According to DFT (r2SCAN), PdPt3Sb8 (R-3) has a reflectance (450 nm) of 60 %, a reflectance (550 nm) of 59 %, a reflectance (633 nm) of 58 % and a reflectance (650 nm) of 58 %.
At the hybrid DFT (HSE06) level, CsRbNpBr6 (#163) shows a theoretical least direct gap of 2.95 eV.
According to DFT (r2SCAN), Y3Ru (Cmcm) has a states at the Fermi level of 0.94 per eV per atom.
At the r²SCAN+U level, BaYCuCoO5 (#99) shows a mean electron mass of 1.00 m_e.